First-principles data

r2SCAN+U predicts that Ba2FeO3 in P-3m1 has a density of 6.27 g/cm3 and a ΔE vs. competing phases of 287 meV/atom.
DFT (r2SCAN) gives triclinic Mn2(BO3)(CO3) in P-1 a density of 3.92 g/cm3 and a cohesive energy Ec of 5.74 eV/atom.
DFT (r2SCAN) predicts that monoclinic Na2OsCl6 in P21/c has a density of 3.49 g/cm3, a ΔE vs. competing phases of -18 meV/atom and a cohesive energy Ec of 3.30 eV/atom.
DFT (r2SCAN) gives BaRuZnH6 in Fdd2 (no spin) a density of 5.03 g/cm3 and a cohesive energy Ec of 2.98 eV/atom.
DFT (r2SCAN) gives hexagonal HfIr2 in P63/mmc a density of 18.84 g/cm3, a cohesive energy Ec of 7.60 eV/atom and a N(EF) of 1.351 per eV per atom.
DFT (PBE) predicts that CaMg2Bi2 in P-3m1 has a density of 5.48 g/cm3, a ΔE vs. competing phases of -115 meV/atom and a cohesive energy Ec of 2.55 eV/atom. When it is measured, the density is 5.8 g/cm³ (Al2CaSi2 type, direct density measurement).
DFT (r2SCAN) gives kagome Fe3Sn2 a density of 8.21 g/cm3, a ΔE vs. competing phases of 70 meV/atom, a cohesive energy Ec of 4.03 eV/atom and a N(EF) of 0.53 per eV per atom.
DFT (r2SCAN) predicts that tetragonal KCrS in P4/nmm has a density of 3.09 g/cm3, a ΔE vs. competing phases of 198 meV/atom and a cohesive energy Ec of 3.22 eV/atom.